Simulation summary

According to ωB97M-V/SMD//B3LYP-D4, Zr-O bond breaking by H2O2(aq), without O-O scission, in ZrO2 modeled as a Zr(OH)2F-OZr(OH)3 cluster (3 further explicit waters, etchant at 1 mol/L, a path on which the metal first binds the new group) (remark: this method missed its lab check; includes the metal's uptake of water; the metal may hold too few waters; forms with a further bridge, which can be much lower, were left out) has a Gibbs energy of the fourth transition state relative to the separated reactants (2 H transfers, 25 °C) of -57.9 kJ/mol, a Gibbs energy of the fourth intermediate relative to the separated reactants (with the bond whole and a new group other than water on the metal, 25 °C) of -115.3 kJ/mol, a Gibbs energy of the fifth transition state relative to the separated reactants (Zr-O breaks, 25 °C) of -58.1 kJ/mol and a Gibbs energy of the product complex relative to the separated reactants (25 °C) of -80.1 kJ/mol. At the ωB97M-V/SMD//B3LYP-D4 level, the aqueous SiF3-N(CH3)SiH3 + HF reaction (Si–N cleavage, SiCN cluster model) (3 further explicit waters, etchant at 1 mol/L, associative path) (remark: this method missed its lab check) shows a Gibbs energy of the fourth transition state relative to the separated reactants (Si-N breaks and H transfer, 25 °C) of -6.3 kJ/mol and a Gibbs energy of the product complex relative to the separated reactants (25 °C) of -78.2 kJ/mol.